a-SiO2 with an OH site density of 4.1 sites/nm², reaction Ru(dmbd)(CO)3 → Ru(dmbd)(CO)2* + CO (Ru(dmbd)(CO)3 = tricarbonyl(2,3-dimethylbutadiene)ruthenium) at a full inhibitor layer of butylphosphonic acid (bound by BuPO3H2 + OH* → PC4H10O3* + H2O; 3.4 per nm²), less one molecule per cell,, 1.45 nm² cell, gas at 10 Pa; transition-state theory on ωB97M-V//r2SCAN+rVV10 (remark: not checked against measurements; a spectator ligand has slipped on or left its metal; from a constrained structure, not a true saddle; one patch of a glass that a learned potential made; the constraint may raise the top; the slab has a lower form; the true top may be higher; with estimated vibrations); log10 of the net rate per site in s⁻¹, ignoring competing reactions (150 °C): -22.2; log10 of the net rate per site in s⁻¹, ignoring competing reactions (250 °C): -18.1; log10 of the net rate per site in s⁻¹, ignoring competing reactions (350 °C): -15.3